Computed values

HgCd2Se3 [Cc], Cu on Hg's site / the study of a defect in HSE06 (with r²SCAN+rVV10's lattice and size correction) / HSE06 acceptor ionisation energy of the defect, measured from the top of the valence band 0.41 eV / HSE06 depth of the defect's deepest level from the nearer band edge 0.41 eV
Cu2MgSiTeSe3 [Cm] / r²SCAN / net spin moment 0.00 μB/atom
Pd13Al2 intermetallic [P-1], (113) slab / r²SCAN / WF 5.05 eV
hafnium niobium nitride (Hf4NbN5) [R-3m] / r²SCAN / net spin moment 0.00 μB/atom
Ca16Al24Cr3O60(SeO4) [I-4] / r²SCAN / V/N 14.8 Å³/atom
Zn2VO4 [Imma] / r²SCAN+U / maximum on-site magnetic moment 0.80 Bohr magnetons / μ0M 0.00 T / energy of the lowest non-ferromagnetic order relative to the ferromagnetic state -7 meV per magnetic atom
titanium tin oxide (TiSn7O16) [Pmmm] / HSE / calculated band gap with SOC 3.44 eV
PbBiVO5 [C2/m], interstitial H / derived from HSE06, and from the study of a defect (r²SCAN, against HSE06's band edges, with one trapped carrier's self-interaction removed), and from the study of a defect (r²SCAN, against HSE06's band edges) / H⁺ formation energy at the hydrogen donor level 1.27 eV
Al5Sb3Te3 [Pmm2] / an optimally tuned hybrid (PBE-based) / tuned fraction of short-range exact exchange 38.8 % / spread of the Wannier function used for tuning 3.07 Å²
W7Mo24Pt intermetallic [Fm-3m], (110) slab / GGA-PBEsol / E_surf 3.14 J m-2
MnIn8Si7O28 [Cm] / B3LYP / formation energy from the elements -2.31 eV/atom
Tm2PbTe [I41/amd], neutral Te vacancy, Te-rich / r²SCAN+rVV10 / E_f 4.53 eV
Pd13Ga2 intermetallic [P-1] / r²SCAN / ρ 11.40 g/cm3 / formation energy ΔEcp relative to the most competing phases 24 meV atom⁻¹ / cohesion energy 4.19 eV/atom / N(EF) 1.12 per eV per atom
NbMo5 intermetallic [Cmmm] / r²SCAN / hydrogen adsorption energy calculated with the r²SCAN functional -0.90 eV / sulfur adsorption energy calculated with the r²SCAN functional -3.40 eV / E_ads(H) − E_ads(S) (r2SCAN) 2.49 eV
Mg2GeO4 [Fd-3m] / r²SCAN+U+rVV10 / net spin moment 0.00 μB/atom
copper indium selenide (Cu9In11Se20) [I-4] / r²SCAN / calculated band gap 0.16 eV
nickel aluminum silicide (NiAlSi) [F-43m] / r²SCAN / modulus of rigidity (G) 70 GPa / Young modulus 181 GPa
calcium palladium silicide (CaPdSi) [P21/c], compare: mixture / RPBE / RPBE equilibrium volume 20.48 Å³/atom / RPBE formation energy -0.749 eV/atom
SrGe2O5 [Cmce] / HSE / calculated band gap 4.16 eV
Pd2Si [P-62m], (0001) surface, slab: large / r²SCAN / r²SCAN adsorption energy of CO -1.114 eV
EuTiO3 [Pm-3m] / r²SCAN / formation energy from the elements -3.45 eV/atom
titanium tantalum carbide (Ti2Ta2C3) [R-3m], species: O2 / r²SCAN / energy release (−ΔE) on reactive uptake of O2 9.71 eV per molecule / first-step O2 uptake by mass 1.1 %
CaMgZn intermetallic [Amm2] / r²SCAN / ρ 3.04 g/cm3 / formation energy ΔEcp relative to the most competing phases 41 meV atom⁻¹ / cohesion energy 1.94 eV/atom / N(EF) 0.55 per eV per atom
strontium titanium nitride (SrTiN2) [P4/nmm] / r²SCANh / net spin moment 0.00 μB/atom
PbTi9O20 [C2/m] / r²SCAN / net spin moment 0.00 μB/atom
D03 Fe3Co [Fm-3m], dilute Ni solute / r²SCAN / dilute heat of solution of Ni -0.36 eV / solution energy of Ni at the solubility limit -0.13 eV / relaxation volume of the Ni solute 0.3 Å^3
PrNi2Si2 [I4/mmm], (112) surface / the study of adsorption in HSE06 (starting from r²SCAN's structures) / E_ads(H) from HSE06 -0.581 eV
Lu31ScO32(O2)16 [Cm] / HSE / calculated band gap 5.88 eV
V2AlB6 [P6/mmm] / r²SCAN / ⟨γ⟩_Wulff 2.05 J m-2 / flatness of the minimum-surface-energy crystal shape 1.722 / elongation of the Wulff shape 1 / sphericity Ψ of the equilibrium particle shape 0.89 / E_f of a 5 nm nanoparticle -0.369 eV/atom
LaAsO3 [P21/m] / r²SCAN / formation energy from the elements -2.66 eV/atom
InVTe2O8 [P21/c] / r²SCAN+U+rVV10 / calculated band gap 3.11 eV
magnesium nickel oxide (MgNiO2) [P4/mmm], (110) slab / r²SCAN+U / E_surf 1.12 J m-2